Calculated properties

| crystal | space group | system | method | remark | result |
|---|---|---|---|---|---|
| Cs2Au2TiTe4 | C222, #21 | for T = 300 K | r2SCAN+rVV10 | - | frequency at 50% cumulative lattice thermal conductivity for 100 nm grains 20 cm⁻¹; frequency at 90% cumulative lattice thermal conductivity for 100 nm grains 43 cm⁻¹ |
| MgGaN | P4/nmm | at 600 K | DFT (r2SCAN) | metallic, and in good metals electrons carry most of the heat; the lattice part leaves out scattering by electrons, so may be too high | κ_lat (a axis) 4.8 W m⁻¹ K⁻¹; lattice thermal conductivity along the b axis 4.8 W m⁻¹ K⁻¹; LTC along the c-axis 3.9 W m⁻¹ K⁻¹ |